MACE-MPA-0 (machine-learned potential) predicts that AlMnW [I4mm] (remark: without LO-TO splitting) has a top zone-centre optical mode of 305 cm-1.
GGA-PBEsol gives BaCaPF [P4/nmm] a G_Hill of 16.17 GPa, a Hill Young's modulus EH of 42.64 GPa, a c11 of 79.67 GPa, a c12 of 16.51 GPa and a c13 of 30.73 GPa.